Compound & Space group & Method & Remark & Top optical phonon [cm-1] \\
\hline
RuCoVSi₆ & I4mm & MACE-MPA-0 (machine-learned potential) & without LO-TO splitting & 390 \\